formula & symmetry & method & E_f [eV/atom] \\
\hline
Na4La3AcSe8 & No. 166 & r2SCAN+rVV10 & -2.01 \\
K3Sn5Cl3F10 & No. 63 & r2SCAN+rVV10 & -2.42 \\